Computed values

monoclinic Ga$_7$P$_4$AsSb$_2$ [Cm], neutral antisite arsenic on the antimony sublattice (site 2 of 2), relative to the pure elements, supercell of 28 atoms by SCAN (remark: doubtful: it includes the strain energy of another functional's geometry) => formation enthalpy -0.60 eV
tetragonal LiZn$_2$GaO$_4$ [I$\bar{4}$2m], neutral zinc-site vacancy, relative to the pure elements, supercell of 32 atoms by DFT (PBEsol) => formation enthalpy 5.98 eV
monoclinic Mg$_4$SnSiO$_8$ [C2/m], neutral oxygen-site vacancy (next to 3 Mg and 1 Sn), relative to the pure elements, supercell of 28 atoms by r2SCAN meta-GGA => formation enthalpy 4.82 eV
trigonal Hf$_2$Sn$_2$S$_3$Se$_5$ [P3m1], neutral antisite selenium on the tin sublattice (next to 6 Se), relative to the pure elements, supercell of 36 atoms by DFT-LDA (remark: doubtful: it includes the strain energy of another functional's geometry) => formation enthalpy 1.35 eV
trigonal Hf$_2$ZrSe$_2$Te$_4$ [P3m1], neutral tellurium-site vacancy (site 2 of 4), relative to the pure elements, supercell of 36 atoms by rVV10 => formation enthalpy 3.10 eV
Ru4Rh3 [P63/m], neutral Rh vacancy, 28-atom cell, Ru-rich by r2SCAN+SOC (remark: doubtful: it includes the strain energy of another functional's geometry) => formation enthalpy 2.05 eV
tetragonal NaAgGa$_2$S$_4$ [I$\bar{4}$], neutral antisite silver on the gallium sublattice (site 1 of 2), relative to the pure elements, supercell of 32 atoms by r2SCAN meta-GGA => formation enthalpy 3.93 eV
rhombohedral Zr$_3$TaTe$_8$ [R$\bar{3}$m], neutral tellurium-site vacancy (next to 3 Zr), relative to the pure elements, supercell of 24 atoms by r2SCAN+D3(BJ) => formation enthalpy 3.34 eV
VIr7 [Fm-3m], neutral O interstitial, 32-atom cell, Ir-rich by r2SCAN meta-GGA (remark: doubtful) => formation enthalpy 0.65 eV
tetragonal La$_3$Ni$_2$N$_3$P$_2$ [I4/mmm], neutral nitrogen-site vacancy (next to 1 P), relative to the pure elements, supercell of 50 atoms by r2SCAN+rVV10 => formation enthalpy 2.29 eV
rhombohedral Al$_7$PAs$_6$ [R3m], neutral arsenic-site vacancy (site 6 of 6), relative to the pure elements, supercell of 42 atoms by DFT-LDA (remark: doubtful: it includes the strain energy of another functional's geometry) => formation enthalpy 4.24 eV
YMnCrSi2 [I-4m2], neutral Y-on-Cr antisite, 25-atom cell, from the pure elements by DFT (PBEsol) => formation enthalpy 1.70 eV
Cd5ZnS2Se4 [Cm], neutral Cd vacancy (site 3 of 5), 36-atom cell, from the pure elements by r2SCAN+rVV10 => formation enthalpy 4.00 eV
tetragonal La$_2$Au$_4$GaSi$_3$ [P$\bar{4}$m2], neutral lanthanum-site vacancy, relative to the pure elements, supercell of 30 atoms by PET-OMat-S (machine-learned potential) => formation enthalpy 3.92 eV
monoclinic Ga$_6$AlP$_5$As$_2$ [Cm], neutral phosphorus-site vacancy (site 5 of 5), relative to the pure elements, supercell of 42 atoms by optPBE-vdW (remark: doubtful: it includes the strain energy of another functional's geometry) => formation enthalpy 3.63 eV
rhombohedral Ca$_4$ZnSn$_2$ [R$\bar{3}$m], neutral hydrogen in an interstitial position, relative to the pure elements, supercell of 28 atoms by vdW-DF3-opt2 (remark: doubtful: it includes the strain energy of another functional's geometry) => formation enthalpy 0.27 eV
tetragonal TiPt$_9$Cu$_2$ [P4/mmm], neutral platinum-site vacancy (site 4 of 4), relative to the pure elements, supercell of 48 atoms by r2SCAN+SOC (remark: doubtful: it includes the strain energy of another functional's geometry) => formation enthalpy 1.63 eV
tetragonal ZrNi$_2$Cu [I4/mmm], neutral antisite zirconium on the nickel sublattice, relative to the pure elements, supercell of 32 atoms by MACE-MPA-0 (machine-learned potential) => formation enthalpy 1.74 eV
rhombohedral B$_4$P$_2$AsSb [R3m], neutral antimony-site vacancy, relative to the pure elements, supercell of 72 atoms by r2SCAN meta-GGA => formation enthalpy 2.90 eV
Al4CN2O [I-42m], neutral C-on-N antisite, 40-atom cell, from the pure elements by r2SCAN meta-GGA => formation enthalpy 4.43 eV
orthorhombic SrPtH$_4$ [Immm], neutral copper in an interstitial position, relative to the pure elements, supercell of 36 atoms by r2SCAN meta-GGA => formation enthalpy 1.48 eV
rhombohedral NaRuBi$_2$O$_6$ [R3], neutral sodium self-interstitial, relative to the pure elements, supercell of 30 atoms by optB88-vdW (remark: doubtful: it includes the strain energy of another functional's geometry) => formation enthalpy -0.33 eV
Sc3P [Pnma], neutral Sc vacancy (14-fold site), 32-atom cell, Sc-rich by DFT-LDA (remark: doubtful: it includes the strain energy of another functional's geometry) => formation enthalpy 2.81 eV
orthorhombic MgHg$_3$Se$_2$Te$_2$ [Cmm2], neutral mercury self-interstitial, relative to the pure elements, supercell of 32 atoms by r2SCAN+D4 (remark: doubtful) => formation enthalpy 1.44 eV
rhombohedral La$_8$As$_3$P$_3$N [R$\bar{3}$m], neutral lanthanum-site vacancy (5-fold site), relative to the pure elements, supercell of 30 atoms by DFT-LDA (remark: doubtful: it includes the strain energy of another functional's geometry) => formation enthalpy 3.63 eV
orthorhombic InGa$_5$P$_2$As$_4$ [Pmm2], neutral antisite gallium on the arsenic sublattice (site 3 of 4), relative to the pure elements, supercell of 24 atoms by MACE-MPA-0 (machine-learned potential) => formation enthalpy 1.07 eV
orthorhombic Mo$_{2}$NbReS$_{8}$ [Pmm2], point defect Nb$_{\mathrm{Mo}}^{0}$ (site 1 of 2), 24 atoms per supercell, pure elements as reference by rVV10 => formation enthalpy -1.81 eV
Y3RhZn2 [P4/mmm], neutral Zn-on-Y antisite (14-fold site), 24-atom cell, from the pure elements by MS1 (remark: doubtful: it includes the strain energy of another functional's geometry) => formation enthalpy 1.29 eV
IrNi3CuAl5 [P4mm], neutral Al-on-Ni antisite (next to 8 Al), 40-atom cell, from the pure elements by r2SCAN+rVV10 => formation enthalpy 1.64 eV
monoclinic Y$_8$P$_3$S$_4$ [C2/m], neutral hydrogen in an interstitial position, relative to the pure elements, supercell of 30 atoms by HSE06 hybrid DFT (remark: doubtful: it includes the strain energy of another functional's geometry) => formation enthalpy -0.38 eV
triclinic Ge$_8$SSe$_6$Te [P1], neutral germanium-site vacancy (site 4 of 8), relative to the pure elements, supercell of 32 atoms by optB88-vdW (remark: doubtful: it includes the strain energy of another functional's geometry) => formation enthalpy 0.39 eV
Sc2NS [P63/mmc], neutral N-on-S antisite, 32-atom cell, from the pure elements by HSE06 hybrid DFT (remark: doubtful: it includes the strain energy of another functional's geometry) => formation enthalpy 1.76 eV